Calculated properties

formula	space group	functional	result
N3 Nb1 Sr2	#15	r2SCAN meta-GGA	√⟨u²⟩ per Cartesian component for Sr at 298 K 0.092 angstrom; √⟨u²⟩ per Cartesian component for Nb at 298 K 0.068 angstrom; √⟨u²⟩ per Cartesian component for N at 298 K 0.102 angstrom
Mg5(BO3)3F	Pnma	r2SCAN meta-GGA	√⟨u²⟩ per Cartesian component for Mg at 298 K 0.070 angstrom; √⟨u²⟩ per Cartesian component for B at 298 K 0.066 angstrom; √⟨u²⟩ per Cartesian component for O at 298 K 0.071 angstrom; √⟨u²⟩ per Cartesian component for F at 298 K 0.083 angstrom
calcium ferrite-type MgAl2O4	#62	r2SCAN meta-GGA	√⟨u²⟩ per Cartesian component for Mg at 298 K 0.079 angstrom; √⟨u²⟩ per Cartesian component for Al at 298 K 0.055 angstrom; √⟨u²⟩ per Cartesian component for O at 298 K 0.062 angstrom
Er3 Ga1 S6	#36	r2SCAN meta-GGA	√⟨u²⟩ per Cartesian component for Er at 298 K 0.086 angstrom; √⟨u²⟩ per Cartesian component for Ga at 298 K 0.089 angstrom; √⟨u²⟩ per Cartesian component for S at 298 K 0.089 angstrom
O6 Rb3 Sr2 U1	#12	r2SCAN+U	√⟨u²⟩ per Cartesian component for Rb at 298 K 0.122 angstrom; √⟨u²⟩ per Cartesian component for Sr at 298 K 0.084 angstrom; √⟨u²⟩ per Cartesian component for U at 298 K 0.067 angstrom; √⟨u²⟩ per Cartesian component for O at 298 K 0.093 angstrom
BaSb	P-6m2	r2SCAN+rVV10	√⟨u²⟩ per Cartesian component for Ba at 298 K 0.115 angstrom; √⟨u²⟩ per Cartesian component for Sb at 298 K 0.117 angstrom
ε-Ag3Sn	-	r2SCAN meta-GGA	√⟨u²⟩ per Cartesian component for Ag at 298 K 0.119 angstrom; √⟨u²⟩ per Cartesian component for Sn at 298 K 0.105 angstrom
Na4SnS4	P-421c	r2SCAN meta-GGA	√⟨u²⟩ per Cartesian component for Na at 298 K 0.154 angstrom; √⟨u²⟩ per Cartesian component for Sn at 298 K 0.117 angstrom; √⟨u²⟩ per Cartesian component for S at 298 K 0.129 angstrom
ilmenite-type MnVO3	#2	r2SCAN+U	√⟨u²⟩ per Cartesian component for Mn at 298 K 0.078 angstrom; √⟨u²⟩ per Cartesian component for V at 298 K 0.064 angstrom; √⟨u²⟩ per Cartesian component for O at 298 K 0.077 angstrom
Cr2 Mn1 Se6	#12	r2SCAN+rVV10	√⟨u²⟩ per Cartesian component for Mn at 298 K 0.093 angstrom; √⟨u²⟩ per Cartesian component for Cr at 298 K 0.102 angstrom; √⟨u²⟩ per Cartesian component for Se at 298 K 0.096 angstrom
D022 VPt3	-	r2SCAN meta-GGA	√⟨u²⟩ per Cartesian component for V at 298 K 0.068 angstrom; √⟨u²⟩ per Cartesian component for Pt at 298 K 0.062 angstrom
RbAg3S2	C2/m	r2SCAN meta-GGA	√⟨u²⟩ per Cartesian component for Rb at 298 K 0.157 angstrom; √⟨u²⟩ per Cartesian component for Ag at 298 K 0.172 angstrom; √⟨u²⟩ per Cartesian component for S at 298 K 0.138 angstrom